DFT results

Compound	Symmetry	Method	Result
alpha-VBiPbO5	-	r2SCAN meta-GGA	average atomic basin volume of lead from Bader analysis 21.1 Å³; average atomic basin volume of bismuth from Bader analysis 21.1 Å³; average atomic basin volume of vanadium from Bader analysis 7.6 Å³; average atomic basin volume of oxygen from Bader analysis 15.9 Å³
Ti2Fe3Ir	P63/mmc	r2SCAN meta-GGA	average atomic basin volume of titanium from Bader analysis 10.7 Å³; average atomic basin volume of iron from Bader analysis 13.4 Å³; average atomic basin volume of iridium from Bader analysis 21.8 Å³
Pb2KCs2Cl7	I4/mmm	r²SCAN+rVV10	average atomic basin volume of cesium from Bader analysis 41.5 Å³; average atomic basin volume of potassium from Bader analysis 27.4 Å³; average atomic basin volume of lead from Bader analysis 22.6 Å³; average atomic basin volume of chlorine from Bader analysis 37.4 Å³
Cu4Au11Zn9	Cmmm	r2SCAN meta-GGA	average atomic basin volume of copper from Bader analysis 12.1 Å³; average atomic basin volume of gold from Bader analysis 19.5 Å³; average atomic basin volume of zinc from Bader analysis 11.5 Å³
Sn4Au3Pd	P2/c	r2SCAN meta-GGA	average atomic basin volume of palladium from Bader analysis 20.4 Å³; average atomic basin volume of gold from Bader analysis 24.1 Å³; average atomic basin volume of tin from Bader analysis 20.3 Å³
Sr4O3F2	C2/m	r2SCAN meta-GGA	average atomic basin volume of strontium from Bader analysis 17.7 Å³; average atomic basin volume of oxygen from Bader analysis 19.4 Å³; average atomic basin volume of fluorine from Bader analysis 17.5 Å³
Ru2Ga13	P-1	r2SCAN meta-GGA	average atomic basin volume of ruthenium from Bader analysis 18.6 Å³; average atomic basin volume of gallium from Bader analysis 16.4 Å³
TiLa2P2N6	R-3m	r2SCAN meta-GGA	average atomic basin volume of lanthanum from Bader analysis 19.1 Å³; average atomic basin volume of titanium from Bader analysis 7.1 Å³; average atomic basin volume of phosphorus from Bader analysis 5.2 Å³; average atomic basin volume of nitrogen from Bader analysis 14.0 Å³
Mg4GeS6	Cc	r2SCAN meta-GGA	average atomic basin volume of magnesium from Bader analysis 6.5 Å³; average atomic basin volume of germanium from Bader analysis 11.8 Å³; average atomic basin volume of sulfur from Bader analysis 34.2 Å³
IrCo	Pnma	r2SCAN meta-GGA	average atomic basin volume of cobalt from Bader analysis 9.7 Å³; average atomic basin volume of iridium from Bader analysis 15.6 Å³
Al2CuIr2NiZr2	P-4m2	r2SCAN meta-GGA	average atomic basin volume of zirconium from Bader analysis 12.3 Å³; average atomic basin volume of nickel from Bader analysis 14.8 Å³; average atomic basin volume of iridium from Bader analysis 26.8 Å³; average atomic basin volume of copper from Bader analysis 14.6 Å³; average atomic basin volume of aluminum from Bader analysis 7.6 Å³
Fe4ScB	P6/mmm	r2SCAN meta-GGA	average atomic basin volume of scandium from Bader analysis 11.0 Å³; average atomic basin volume of iron from Bader analysis 13.4 Å³; average atomic basin volume of boron from Bader analysis 9.5 Å³